First-principles data

Cd2Al3InO8 in R-3m / PBEsol+D3 (remark: doubtful: it includes the strain energy of another functional's geometry) / energy relative to the composition-weighted average of CdIn<sub>2</sub>O<sub>4</sub> and CdAl<sub>2</sub>O<sub>4</sub> in their Fd-3m forms 16.42 meV/atom